Simulation summary

We ran r2SCAN, against HSE06's band edges on interstitial Ag in YAl2N3 [Cmc21] and found that its donor transition level below the conduction band minimum is 0.11 eV, its acceptor level above the VBM is 3.27 eV and its min(E_T − E_V, E_C − E_T) for the deepest defect level is 0.46 eV. When interstitial C in MgSnAsP [I212121] is calculated with r2SCAN+rVV10, against HSE06's band edges, the donor transition level below the conduction band minimum is 1.12 eV, the acceptor level above the VBM is 1.24 eV and the min(E_T − E_V, E_C − E_T) for the deepest defect level is 0.59 eV. When a substitutional fluorine impurity at the oxygen site in cubic TiSrO3 is calculated with a hydrogen-like model (on r2SCAN's band mass) (remark: a hydrogen-like estimate), the donor transition level below the conduction band minimum is 0.00 eV and the min(E_T − E_V, E_C − E_T) for the deepest defect level is 0.00 eV. When Cu on Cd's site in Cd3BeO4 [Pmn21] is calculated with r2SCAN, against HSE06's band edges, the donor transition level below the conduction band minimum is 0.90 eV and the min(E_T − E_V, E_C − E_T) for the deepest defect level is 0.90 eV. We ran r2SCAN, against HSE06's band edges on a substitutional chromium impurity at the bismuth site in bismuth molybdenum oxide Bi2Mo3O12 [P21/c] and found that its donor transition level below the conduction band minimum is 2.32 eV, its acceptor level above the VBM is 2.88 eV and its min(E_T − E_V, E_C − E_T) for the deepest defect level is 1.36 eV. We ran r2SCAN, against HSE06's band edges on a scandium-on-vanadium antisite defect in scheelite-type VScO4 and found that its donor transition level below the conduction band minimum is 3.10 eV, its acceptor level above the VBM is 1.37 eV and its min(E_T − E_V, E_C − E_T) for the deepest defect level is 1.37 eV. When a nickel interstitial in barium yttrium oxide Ba2Y2O5 [C2/m] is calculated with r2SCAN, against HSE06's band edges, the donor transition level below the conduction band minimum is 1.08 eV and the min(E_T − E_V, E_C − E_T) for the deepest defect level is 1.85 eV. When an oxygen interstitial in orthorhombic ZnGeN2 [Pna21] is calculated with r2SCAN, against HSE06's band edges, the donor transition level below the conduction band minimum is 1.89 eV, the acceptor level above the VBM is 2.69 eV and the min(E_T − E_V, E_C − E_T) for the deepest defect level is 1.36 eV. When a nickel interstitial in B2C18O4F12 [P21/c] is calculated with r2SCAN+rVV10, against HSE06's band edges, the donor transition level below the conduction band minimum is 0.34 eV and the min(E_T − E_V, E_C − E_T) for the deepest defect level is 0.34 eV. When interstitial B in AgCuGa2O4 [P-6m2] is calculated with a hydrogen-like model (on r2SCAN's band mass) (remark: a hydrogen-like estimate), the donor transition level below the conduction band minimum is 0.06 eV. When a substitutional phosphorus impurity at the tellurium site in Zn5Te4Se [P3m1] is calculated with r2SCAN+rVV10, against HSE06's band edges, the donor transition level below the conduction band minimum is 1.38 eV, the acceptor level above the VBM is 0.20 eV and the min(E_T − E_V, E_C − E_T) for the deepest defect level is 0.20 eV. When a sodium interstitial in lead selenide Pb2Se5 [P1] is calculated with r2SCAN+rVV10, against HSE06's band edges, the donor transition level below the conduction band minimum is 0.60 eV, the acceptor level above the VBM is 0.11 eV and the min(E_T − E_V, E_C − E_T) for the deepest defect level is 0.11 eV.